bare Si(111) reconstructed 2×2 with adatoms and rest atoms, Si atom (in ClH2Si; bonded to 2 H and Cl, and to Si of the surface) of reacted SiH2Cl2 (split into ClH2Si (on Si) and Cl (on Si)), surface coverage 0.65 nm⁻² | PBEsol ΔSCF on r²SCAN+rVV10 geometries (remark: its lab check passed, but had no case like this; the real surface's full reconstruction is left out; other products may be lower) | core-level Si 2p3/2 binding energy (from the vacuum level of the adsorbate-free surface, calibrated to one measured line) 105.71 eV | core-level Si 2p3/2 binding-energy shift (relative to the substrate's own line) 1.49 eV
OH-terminated amorphous SiO2 (4.1 OH nm⁻²), band of the bend of OH bonded to Si (the highest in wavenumber of 3 such; one mode per cell) at the reacting site before the step O-H* + SiMe3(OMe) → O-SiMe2(OMe)* + CH4, simulation cell of 1.5 nm² | DFT-PBEsol (remark: not checked against measurements; one small patch, and a learned potential made the glass; rough, from few k-points) | infrared intensity (per cell, summed over both in-plane directions) 210 km/mol
tetragonal Ru2Al3 (space group I4/mmm, No. 139), S_{i} diffusion, easiest diffusion direction, lying in (001) | r²SCAN + harmonic transition-state theory (remark: not checked against measurements; most of the impurity would be trapped at vacancies, so a measured diffusivity would be lower) | log10 of the diffusivity in m²/s (100 °C) -38.2 | log10 of the diffusivity in m²/s (400 °C) -24.0 | log10 of the diffusivity in m²/s (800 °C) -17.4 | activation energy of diffusion (Arrhenius slope at 400 °C) 2.35 eV | log10 of the diffusion prefactor D0 in m²/s (400 °C) -6.4
zinc-blende CdTe, pair made of an In-on-Cd substitution and interstitial H, charge 0, atom: In with 1 H at 1.78 Å and 4 Te at 2.83 to 3.57 Å, part of the defect | HSE06 ΔSCF on r²SCAN geometries (remark: such values missed their lab check, which had only other elements) | core-level In 3d binding-energy shift (relative to In on Cd's site at charge +1) -0.82 eV
β-Si3N4(0001) surface with 6.0 Cl atoms and 6.0 NH groups per nm², etch step (*N)2SiCl2 + HCl(g) → (*N)SiCl3 + *NH (HCl breaking the Si-N back bond; once the site has reacted with 1 HCl; the site also has a dative bond to *NH2), in-plane cell area of 1.50 nm² | HSE06-D3(BJ)//r²SCAN+rVV10 (remark: not checked against measurements; other bonds change too) | reaction energy (from the separated reactants to the product, at the best site found) -1.21 eV
HfZrO4 (space group Pc), La on Hf's site next to N on O's site, polar orthorhombic phase, Hf and Zr in alternate (001) planes, charge +2, at a 4-fold site of O, C1 symmetry, local vibrational mode: the highest of 2 | DFT (r2SCAN) (remark: its lab check passed, but had no case like this) | harmonic wavenumber 967 cm-1 | harmonic wavenumber (¹⁵N in place of ¹⁴N at the defect's N) 949 cm-1
C adatom on the Mo(110) surface with an initial Br areal density of 6.2 nm⁻², A = 1.12 nm² | r²SCAN+rVV10//rev-vdW-DF2 (remark: the same calculation in rev-vdW-DF2 missed its lab check on clean surfaces) | formation energy (against CH4(g) and H2(g)) 1.02 eV | change in adsorption energy from the clean surface (positive if weaker) 0.08 eV
bare NiAl(110), ordered monolayer of the phosphonic acid C12H27O3P (R-PO(OH)2 → RPO3H* + ½ H2, R = dodecyl) | r²SCAN+rVV10 on rev-vdW-DF2 geometries (remark: not checked against measurements; a small difference, which magnifies errors) | reaction energy per added molecule (on going from 3.46 to 4.33 per nm², negative if favourable) -3.8 eV
zinc-blende GaP, interstitial P, net spin moment: 0 μB for charge +1, 1 μB for charge 0, metastable defect configuration for charge 0 | DD-r²SCAN (remark: the carrier changes its orbital on the way; from an extrapolated curve; such barriers missed their lab check, and real ones can be far lower) | classical capture barrier from the configuration-coordinate curves (hole capture at charge 0) 1.29 eV
monoclinic HfO2, pair made of an In-on-Hf substitution and interstitial H, charge +1, spin 1/2, about C1 symmetry, nucleus: O with 2 Hf at 2.07 to 2.11 Å and 1 O at 2.32 Å, with the most spin | hybrid DFT (HSE06) | isotropic ¹⁷O hyperfine coupling a -49.2 MHz | axial ¹⁷O hyperfine coupling b (A∥ = a + 2b) -98.0 MHz | quadrupole coupling eQVzz/h of ¹⁷O -11.7 MHz | field-gradient asymmetry η 0.31 | net spin on the atom (in its Voronoi cell) 0.630 electrons | net s spin on the atom (in its PAW sphere) 0.011 electrons
rutile SnO2 (space group P42/mnm), Al on Sn's site next to Sb on Sn's site, charge +1, spin 1/2, about C1 symmetry | PBEsol on HSE06 geometries | net spin on all the Al atoms -0.01 electrons | net spin on all the O atoms 1.03 electrons | net spin on all the Sb atoms 0.00 electrons | net spin on all the Sn atoms -0.03 electrons
amorphous mixed oxide of indium, gallium and zinc in the atomic proportions 1:2:1, O atom (bonded to 1 Ga and 2 Zn; 2.84 Å from the defect) at interstitial H (charge +1; as a hydroxyl; nearest metals Ga at 2.5 Å, Zn at 2.5 Å, Zn at 2.6 Å, In at 2.8 Å and Ga at 3.0 Å) | LAK on r²SCAN geometries (remark: such values missed their lab check; a learned potential made the glass) | quadrupole coupling C_Q of ¹⁷O 4.94 MHz